crystal, space group, case, functional, remark, ΔE_f [eV]
NaSrAs, F-43m, "neutral Na vacancy, 24-atom cell, from the pure elements", BEEF-vdW, -, 1.81
La2Ir4CuAs3, P-4m2, "neutral interstitial arsenic, 30-atom supercell, referenced to the pure elements", hybrid DFT (HSE06), doubtful: it includes the strain energy of another functional's geometry, 2.42
Ce4Rh12Si, Im-3m, "neutral antisite rhodium on the cerium sublattice, 34-atom supercell, referenced to the pure elements", DFT (PBEsol), -, 3.76
CsRbHgSn, Amm2, "neutral vacant cesium site, 32-atom supercell, referenced to the pure elements", MACE-MPA-0 (machine-learned potential), -, 0.61
MgSc3Fe8, R3m, "neutral Sc vacancy (next to 12 Fe and 4 Sc), 36-atom cell, from the pure elements", MACE-MPA-0 (machine-learned potential), -, 3.14
LaTl5S4, P-1, "neutral vacant sulfur site (next to 2 La and 4 Tl), 30-atom supercell, referenced to the pure elements", r²SCAN+rVV10, -, 3.36
RbKSe5, Cm, "neutral Se vacancy (5-fold site), 28-atom cell, from the pure elements", PET-OMAD-S+D3(BJ) (machine-learned potential), -, 0.78
Cd2Hg3Se2Te3, Cm, "neutral antisite selenium on the tellurium sublattice (next to 1 Cd and 3 Hg), 30-atom supercell, referenced to the pure elements", DFT (LDA), doubtful: it includes the strain energy of another functional's geometry, 0.02